Computed values

- CdSbP in C2, #5, uniaxially strained by +1.5% along [100], zero transverse strain: DFT (LDA) energy relative to the unstrained cell 1.386 meV/atom, uniaxial stress, positive in tension 1.150 GPa
- MoV2C2 in R-3m, #166, keeping the ZrV2C2 lattice: DFT-HSE06 lowest optical phonon at the zone centre (negative if imaginary) 146.1 cm⁻¹